Computed values

compound & space group & method & result \\
\hline
Y$_{4}$Ga$_{2}$O$_{9}$ & P2$_{1}$/c & DFT-r2SCAN & hole mass (at 4° from the normal to the bc plane) 0.90 m_e; hole mass (at 4° from c) 2.9 m_e; hole mass (along b) 14 m_e \\
Ba$_{2}$SiSe$_{2}$S$_{2}$ & P2$_{1}$/m & r²SCAN+rVV10 & hole mass (along b) 0.65 m_e; hole mass (at 2° from [101]) 2.4 m_e; hole mass (at 18° from [10−1]) 15 m_e \\
CuNbF$_{6}$ & P-31c & DFT-r2SCAN & hole mass (in the ab plane) 12 m_e; hole mass (along c) 5.8 m_e \\
Sr$_{2}$CaSnTe$_{4}$ & P2/m & r²SCAN+rVV10 & hole mass (at 15° from the normal to the ab plane) 0.63 m_e; hole mass (along b) 1.6 m_e; hole mass (at 15° from a) 3.2 m_e \\
NaDyCu$_{2}$F$_{8}$ & I422 & DFT-r2SCAN & hole mass (in the ab plane) 21 m_e \\
Na$_{2}$H$_{2}$P$_{2}$O$_{7}$ & Fddd & DFT-r2SCAN & hole mass (along a) 9.6 m_e; hole mass (along c) 31 m_e \\
SiH2Cl6 & C2/c & r²SCAN+rVV10 & hole mass (at 3° from the normal to the ab plane) 4.5 m_e; hole mass (along b) 11 m_e; hole mass (at 3° from a) 12 m_e \\
C19H18O3 & P-1 & r²SCAN+rVV10 & hole mass (at 5° from b) 7.2 m_e; hole mass (at 17° from [10−1]) 19 m_e; hole mass (at 23° from the normal to the ab plane) 44 m_e \\